1. La2Ir2Ni (C2/m), neutral iridium-site vacancy, 30-atom cell, μ_i = μ_i(pure element): r2SCAN defect formation energy 1.96 eV
2. Ti2Ag (I4/mmm), copper on the silver site, 1/9 substitution: HSE06 density of states within about 0.4 eV of the Fermi level 0.422 states/eV per atom
3. NiCu (C2/m), (001) slab, 12.7 Å thin film: PBEsol density of states within about 0.2 eV of the Fermi level 1.172 states/eV per atom, largest spin moment on one atom 0.334 μB
4. beta-Si3N4 (P6_3/m), silver on the silicon site, 1/18 substitution: HSE06 (remark: doubtful: it includes the strain energy of another functional's geometry) substitution energy 11.30 eV